Calculated properties

Formula & Symmetry & Case & Method & Result & experimental value \\
\hline
C$_2$H$_2$N$_2$O & Pnma & 3 GPa & GW (G₀W₀@HSE06) & calculated direct gap E$_g$,dir 7.372 eV & - \\
Sn$_4$SiCGe$_4$ & P1 & under biaxial strain of +0.5% in the (001) plane & HSE & calculated direct gap E$_g$,dir 0.342 eV & - \\
carbon ditelluride (CTe$_2$) & Pbcn & - & evGW0@r2SCAN & calculated direct gap E$_g$,dir 2.056 eV & - \\
BeAs2 & C2/c & - & HSE & calculated direct gap E$_g$,dir 1.078 eV; hole effective mass m$_h$* harmonically averaged over directions 0.216 m_0 & - \\
Sn2HfSSe5 & P3m1 & - & r2SCAN+rVV10 & calculated direct gap E$_g$,dir 1.245 eV & - \\
Y$_2$ZnSnO$_6$ & C2/m & - & SCAN & calculated direct gap E$_g$,dir 3.331 eV & - \\
diarsenic trioxide (As$_2$O$_3$) & R3m & - & HSE06+D3 & calculated direct gap E$_g$,dir 4.537 eV & As2O3 (monoclinic, P21/c): band gap 4.0 eV \\
ordered Ga$_{0.5}$Al$_{0.5}$P$_{0.5}$As$_{0.5}$ & Pmm2 & ε$_{biax}$ = +2.25% in the (100) plane, all other strains zero & GW (G₀W₀@r2SCAN) & calculated direct gap E$_g$,dir 2.184 eV & - \\
La$_2$ScAlO$_6$ & P$\bar{6}$m2 & - & HSE & calculated direct gap E$_g$,dir 2.965 eV; hole effective mass m$_h$* harmonically averaged over directions 1.488 m_0 & - \\
Mg$_3$PbZn$_2$S$_6$ & P1 & - & HSE & calculated direct gap E$_g$,dir 3.134 eV & - \\
Ba$_2$YLuAu$_2$Te$_6$ & C2/m & - & HISS+SOC & calculated direct gap E$_g$,dir 1.413 eV; hole effective mass m$_h$* harmonically averaged over directions 0.250 m_0 & - \\
La$_6$WO$_{12}$ & R$\bar{3}$ & - & evGW0@PBEsol & calculated direct gap E$_g$,dir 5.305 eV & - \\